DFT results

Within r2SCAN+rVV10, the band of the rock of CH3 bonded to C (mixed with the rock of CH3 bonded to N; the higher in wavenumber of 2 such; one mode per cell) at the reacting site after the step N-H* + Hf(NEtMe)4 → N-Hf(NEtMe)3* + HNEtMe on NH2/NH-terminated β-Si3N4(0001) (6.0 NH2 nm⁻², 6.0 NH nm⁻²) (1.5 nm² per periodic cell) (remark: the product may have lower forms) is found to have an assigned motion's contribution to the vibrational band of 44 %.